When a Ga vacancy near the interface of amorphous Al2O3 on amorphous InGaZnO4 (d_int = 2.2 Å (in a-InGaZnO4, from interface #1)) is calculated with HSE (remark: one site in one model; includes a wider rearrangement of the stack; this method missed its lab check), the +3/+1 CTL referenced to the VBM of amorphous InGaZnO4 is 1.09 eV.
When an O vacancy plus added H and F near the interface between amorphous SiO2 and the amorphous InGaZnO4 beneath it (d_int = 1.6 Å (in a-SiO2, from interface #1)) is calculated with HISS (remark: one site in one model; one charge is only metastable; includes a wider rearrangement of the stack; the same calculation in HSE06 missed its lab check), the +2/0 CTL referenced to the VBM of amorphous InGaZnO4 is 4.16 eV.